Simulation summary

Mg3PdCu (Cmcm), neutral Cu-on-Mg antisite (site 2 of 3), 30-atom cell by HSE06 => density of states within about 0.4 eV of the Fermi energy 0.283 states/eV per atom
Bi2Pd (Fm-3m, cubic) by SCAN => density of states within about 0.4 eV of the Fermi energy 0.374 states/eV per atom